Calculated properties

| Formula | Space group | Case | Functional | Remark | Result |
|---|---|---|---|---|---|
| a-InGaZnO (In:Ga:Zn = 2:3:1) | - | O atom (bonded to 3 Ga and 1 Zn; 3.66 Å from the defect) at interstitial H (charge -1; as a hydroxyl; nearest metals Zn at 2.5 Å, Ga at 2.6 Å, In at 2.8 Å, In at 2.9 Å and In at 3.0 Å) | HSE06 on r²SCAN geometries | such values missed their lab check; a learned potential made the glass; metals trap two of the electrons, and in HSE06 such forms are almost never as stable as charge +1; includes a lasting rearrangement of the glass | quadrupole coupling C_Q of ¹⁷O -2.38 MHz |
| amorphous HfO2 with 6.7 OH per 100 Å² of surface | - | full inhibitor layer of iodoethane (bound by EtI → C2H5* + I*), 1.19 nm² cell, 1.7 molecules per nm² | HSE06-D3(BJ)//r²SCAN+rVV10 | r2SCAN+rVV10 missed its lab check on layers' densities and losses; one patch of a glass that a learned potential made | mean reaction energy per molecule -1.51 eV; reaction energy of putting back the most weakly held molecule -1.56 eV |
| gas-phase reaction SiF3(OiPr) → SiHF3 + Me2CO | - | - | r²SCAN-D4//PBE0-D3(BJ) | not checked against measurements | activation enthalpy at 298 K (one step) 266.2 kJ/mol |
| gaseous c-C4H2F6⁻ | - | doublet, much stretched, anion of: 1,1,2,2,3,3-hexafluorocyclobutane | ωB97X-D3(BJ) | the ion is at best metastable | zero-point energy 1.615 eV |
| a regular O atom near the interface of amorphous Al2O3 on amorphous InGaZn4O7 | - | 1.9 Å into the amorphous Al2O3 from interface 1, total charge +1, reaction: O-H → H on another O, sought towards the channel's middle | r²SCAN + transition-state theory with a kT/h prefactor | one path at one site in one model; not checked against measurements | log10 of the zero-point-corrected forward rate per second (at 125 °C) -5.4; log10 of the zero-point-corrected forward rate per second (at 400 °C) 2.3 |
| AlN(10-10) surface with every topmost Al capped by one OH and every topmost N by one H | - | surface O atom (bonded to H and Al; accepting an H bond from N; level with the surface's top heavy atom; one of 6 alike) | r²SCAN+rVV10 | the surface is metastable, as it has a lower form | bond length O-H 0.96 Å; bond length O-Al 1.74 Å; hydrogen-bond length from H to its acceptor (accepted from N) 2.23 Å |
| amorphous indium gallium oxide (In:Ga = 3:1) with self-trapped holes forming a peroxide defect of charge +2 | - | on atoms within a few Å of an O site at the top of the valence band, originally bonded to Ga at 2.03 Å, In at 2.08 Å, In at 2.08 Å | r²SCAN | a learned potential made the glass; not checked against measurements, and a related check on crystals missed; one site in one model | transition level below conduction band (+2/0) 1.09 eV; transition level above valence band (+2/0) 0.20 eV |
| post-reactive complex for Al(CH3)3 + Si(NH2)4 → Al(CH3)2(NH2) + Si(CH3)(NH2)3 (gas phase) | - | singlet; second reactant: a molecular model of an amino group; surface modeled: silicon nitride | ωB97X-D3(BJ) | - | Al-C distance (bond that the reaction breaks) 3.71 Å; Al-C Mayer bond order (bond that the reaction breaks) 0.00; Si-N distance (bond that the reaction breaks) 3.44 Å; Si-N Mayer bond order (bond that the reaction breaks) 0.03; Al-N distance (bond that the reaction forms) 1.84 Å; Al-N Mayer bond order (bond that the reaction forms) 0.95 |
| CuAl intermetallic | C2/m | copper vacancy defect, the 2a Cu site, cell with β = 125° | PBEsol + dilute-defect thermodynamics | not checked against measurements | effective formation energy at low temperature (stoichiometric crystal) 0.69 eV |
| F on O's site in amorphous InGaZnO4 | - | at an O site originally bonded to Ga at 1.81 Å, Zn at 2.00 Å, In at 2.10 Å, Fermi level at the conduction band minimum, against ½F2 and ½O2 | HSE | a learned potential made the glass; not checked against measurements; one site in one model; includes a lasting rearrangement of the glass | formation energy (charge -1) 0.79 eV |
| a-InGaZnO (In:Ga:Zn = 2:2:1) | - | Ga atom (bonded to 4 O; 3.86 Å from the defect) at interstitial H (charge -1; as H on metal; nearest metals Ga at 1.8 Å, Zn at 1.9 Å, In at 2.0 Å, Ga at 3.3 Å and Zn at 3.7 Å) | HSE06 on r²SCAN geometries | such values missed their lab check; a learned potential made the glass; usually not the lowest form at this charge | quadrupole coupling C_Q of ⁷¹Ga 18.7 MHz |
| reaction BrF5(g) + e⁻ → BrF4(g) + F⁻(g) | - | - | r²SCAN-D4//ωB97X-D3(BJ) | not checked against measurements | thermochemical threshold energy at 0 K -0.92 eV |
| gaseous ZrF2Cl2 | - | name: dichlorodifluorozirconium | ωB97X-D3(BJ) | - | Hirshfeld charge on the Zr atom 0.85 e; Hirshfeld charge on each F atom -0.25 e; Hirshfeld charge on each Cl atom -0.18 e |
| single F-for-O substitution in an amorphous oxide with cation composition In:Ga:Zn = 10:1:1 | - | at an O site originally bonded to Zn at 2.03 Å, In at 2.13 Å, In at 2.16 Å, In at 2.37 Å | r²SCAN | a learned potential made the glass; not checked against measurements; one site in one model; in a larger cell the conduction band may take its electrons | transition level below conduction band (+1/-1) -0.83 eV |
| tetragonal (P42/nmc) HfO2 with Sr on 3.12% of the cation sites and compensating vacancies on 1.56% of the O sites | - | clamped to the polar phase's (111) plane at +1% biaxial strain, in its own lowest orientation, one quasi-random Hf31SrO63 cell | HSE06 on r²SCAN+rVV10 geometries | the same calculation in r2SCAN+rVV10 missed its lab check; the tetragonal cell is distorted, and is tetragonal only on average | energy relative to the polar Pca21 film 35.2 meV per formula unit |
| wurtzite AlN doped with 16.7% Sc on the cation sites | - | (0001) film at -1% biaxial strain, one quasi-random Al40Sc8N48 cell, lowest unconstrained path found for polarization reversal in 48 formula units | r²SCAN | not checked against measurements | switching barrier 78.9 meV per formula unit |
| 2H-tungsten disulphide | P63/mmc | chlorine–nitrogen defect pair (Cl_S–N_S), 2H polytype, at the measured lattice, charge 0, C3v symmetry, local vibrational mode: the 2nd highest of 3 | r²SCAN | - | harmonic wavenumber 581 cm-1; harmonic wavenumber (¹⁵N in place of ¹⁴N at the defect's N) 563 cm-1; harmonic wavenumber (³⁷Cl in place of ³⁵Cl at a nearby Cl) 580 cm-1 |
| bilayer of WSSe (Se-W-S from the bottom) on MoSe2 sliding from AbA BcB to AbA CaC stacking | - | sites lettered from the bottom, anions in capitals, strained to a common lattice | DFT-LDA | not checked against measurements | lattice constant 3.216 Å; change in the electrostatic potential step (vacuum above minus below) 117.4 mV; switchable 2D polarization (half the magnitude of the change in the vertical dipole per area) 0.520 pC/m; sliding barrier (out of AbA CaC stacking) 19.24 meV per unit cell; sliding barrier per area (out of AbA CaC stacking) 2.148 meV/Å²; sliding barrier (out of AbA BcB stacking) 16.80 meV per unit cell |
| periodic (001) heterostructure of rutile-structured TiO2 and GeO2 | - | 2 and 1 cation planes in turn, stress-free, space group P21/c, the ideal rutile cell's axes a ≤ b, single domain at 0 K and fixed strain | r²SCAN+rVV10 with PBEsol's Born charges and ε∞ | this method missed its lab check; undoped rutile TiO2 comes out much too soft | permittivity between fields of ±1 MV/cm (normal to the layers) 54.3; polarization induced by 1 MV/cm (normal to the layers) 4.72 μC/cm²; energy density stored at 1 MV/cm (normal to the layers) 2.36 J/cm³ |
| electron-induced dipolar dissociation of gaseous SiHFI2 into I⁻ and SiHFI⁺ | - | - | ωB97M-V//ωB97X-D3(BJ) | not checked against measurements | thermochemical threshold energy at 0 K 7.87 eV |
| wurtzite zinc(II) oxide | P63mc | interstitial hydrogen atom, charge +1, no free-carrier scattering, 1e20 defects/cm³ | r²SCAN + T-matrix and Boltzmann transport | this method missed its lab check on dopants that give free carriers; the defect's scattering is probably a little low; the longest shear waves are probably too slow; rough, as an atom is too loosely held to be harmonic | mean phonon-defect scattering rate from the force-constant change alone (0.5 THz) 0.31 ns⁻¹; mean phonon-defect scattering rate from the force-constant change alone (1 THz) 8.1 ns⁻¹ |
| Au at the Σ5 symmetric tilt grain boundary on the (310) plane with [001] tilt axis in fcc Cu | - | substituting on the most compressed Cu site, one solute atom per 0.81 nm² | r²SCAN | this method missed its lab check | segregation energy from a substitutional site in bulk Cu (negative if bound) -0.19 eV |
| 3C-SiC | F-43m | Mo on C's site, charge +2, Mo relaxed off the site, no free-carrier scattering | PBEsol (partly with r²SCAN force constants) + T-matrix and Boltzmann transport | the same calculation in r2SCAN missed its lab check on dopants that give free carriers; the defect's scattering is probably a little low; may not be converged in the phonon mesh; from a small supercell, whose images affect the defect strongly | lattice thermal conductivity at 300 K (1e17 defects/cm³) 477 W/(m K); lattice thermal conductivity at 300 K (1e18 defects/cm³) 443 W/(m K); lattice thermal conductivity at 300 K (1e19 defects/cm³) 320 W/(m K); lattice thermal conductivity at 300 K (1e20 defects/cm³) 145 W/(m K) |
| polar orthorhombic Hf0.5Zr0.5O2 (space group 29) with cation-site Ga at 6.25% and compensating O vacancies on 1.56% of the O sublattice | - | (001) film at -1% biaxial strain, one quasi-random Hf15Zr15Ga2O63 cell, lowest unconstrained path found for polarization reversal in 32 formula units | r²SCAN+rVV10 | - | volume per cation site (at the transition state) 32.96 Å³; calculated band gap (at the transition state) 4.01 eV |